When an O atom (neighbours In at 2.09 Å (which has 5 O), In at 2.20 Å (6 O), In at 2.36 Å (5 O), In at 2.50 Å (6 O); 3.47 Å from the defect) at an O vacancy holding one H (charge 0; as H on metal; the missing O was bonded to 1 In, 1 Ga and 2 Zn; nearest metals Zn at 1.7 Å, In at 2.1 Å, Ga at 2.3 Å, Zn at 2.4 Å and In at 3.4 Å) in melt-quenched amorphous InGaZnO<sub>4</sub> (quench rate 270 K/ps) is calculated with LAK on r²SCAN geometries (remark: a learned potential made the glass; it may ionize in a larger cell; this form is never the stable one in HSE06), the integrated s spin density within the atom's PAW sphere is 0.005 electrons and the p-orbital spin population in the atom's PAW sphere is 0.044 electrons.